Calculated properties

At the DFT-LDA level, Sn2Hg3Se2Te3 (C2/m) shows an electronic density of states near the Fermi level (within about 0.2 eV) of 0.328 states/eV per atom.
At the DFT-LDA level, InSnCrH6 (P-6m2) shows an electronic density of states near the Fermi level (within about 0.2 eV) of 0.150 states/eV per atom, a spin polarisation of the electronic states near the Fermi level of -94.96 % and a max. atomic spin moment ms of 0.689 Bohr magnetons.
At the DFT (PBEsol) level, Nb2WCo4Ag (Pmmm) shows an electronic density of states near the Fermi level (within about 0.2 eV) of 0.910 states/eV per atom.
According to OFR2, SnPdTe3Se (P3m1) has an electronic density of states near the Fermi level (within about 0.2 eV) of 0.415 states/eV per atom.
According to DFT-LDA, V5Mo4 (P-3m1) (on the lattice of Nb5Mo4) has an electronic density of states near the Fermi level (within about 0.2 eV) of 1.181 states/eV per atom.
According to r2SCAN+rVV10, YPt2Pb (P63/mmc) has an electronic density of states near the Fermi level (within about 0.2 eV) of 0.478 states/eV per atom.
According to r2SCAN meta-GGA, RhNi3Cu3Al (R3m) has an electronic density of states near the Fermi level (within about 0.2 eV) of 0.741 states/eV per atom.
At the mBEEF level, WRh3 (Pm-3m) shows an electronic density of states near the Fermi level (within about 0.2 eV) of 0.654 states/eV per atom, a ⟨vF⟩ of 4.195 10⁵ m/s and an E − E(P63/mmc) of 50.66 meV atom⁻¹.